Simulation summary

When CsBa2PI2 (space group P-6m2) (at the lattice parameters of CsBa2PBr2) is calculated with LDA (remark: without LO-TO splitting), the top optical phonon is 240 cm⁻¹. When Ba2OI2 (space group Ibam) is calculated with LDA, the elastic Debye temperature is 146.0 K. When Ba2ZnTeO6 (space group Fm-3m) (+1% (001) biaxial strain) is calculated with PBEsol (remark: doubtful), the hole mass (harmonic mean over directions) is 1.127 m_e. We ran PBE+D3(BJ) on melonite (NiTe2) and found that its lowest optical phonon at the zone centre (negative if imaginary) is 83.96 cm⁻¹. We ran r2SCAN on Hf2N2O (space group C2/c) and found that its volume is 12 Å³ per atom. We ran PET-OMat-S (machine-learned potential) on Ta2NbN3 (space group Imm2) (ε_[001] = +1.2%, uniaxial) and found that its energy relative to the unstrained cell is 2.881 meV/atom and its uniaxial stress, positive in tension is 6.698 GPa. We ran r2SCAN on Si4C3Ge (space group Cm) and found that its density of states within about 0.2 eV of the Fermi level is 0.125 states/eV per atom. When CoNi2Si6 (space group Immm) (-1.5% (001) biaxial strain, out-of-plane dimension fixed) is calculated with PBE, the calculated band gap is 0.0 eV. We ran SCAN on Si2CGe (space group R3m) and found that its density of states within about 0.2 eV of the Fermi level is 0.192 states/eV per atom. When YGe2GaSe5 (space group P3m1) (at the lattice parameters of ScGe2GaSe5) is calculated with rVV10, the mean distance to the nearest neighbour is 2.726 Å and the mean distance from the Y site to its 6 nearest neighbours is 2.849 Å. We ran MS2 on Ca2PdO2Cl2 (space group I4/mmm) (at the lattice parameters of Ca2CuO2Cl2) (remark: doubtful) and found that its density of states within about 0.2 eV of the Fermi level is 0.080 states/eV per atom. When TiTaNbSi3 (space group I4mm) is calculated with PBE, the energy of formation is -0.2 eV per atom. We ran PBEsol on Zr2MoN3 (space group P-3m1) (ε_[0001] = -2.4%, uniaxial) and found that its mean transverse strain is 0.922 %. We ran PBEsol on SbZn3 (space group Pm-3m) and found that its density of states within about 0.2 eV of the Fermi level is 0.333 states/eV per atom, its mean Fermi velocity is 12.08 10⁵ m/s, its elastic constant C11 is 65.73 GPa, its elastic constant C12 is 76.30 GPa and its elastic constant C44 is -3.34 GPa. We ran PET-OMat-S (machine-learned potential) on Co3GeSi2 (space group Cmmm) (+1% (010) biaxial strain) and found that its volume is 11 Å³ per atom. When Li2BaTa2O7 (space group I4/mmm) is calculated with r2SCAN, the lattice constant a is 3.993 Å, the lattice constant c is 18.12 Å, the density is 7.186 g/cm³, the mean distance to the nearest neighbour is 2.047 Å, the shortest distance from Ta to its first shell of neighbours is 1.864 Å and the longest distance from Ta to its first shell of neighbours is 2.161 Å.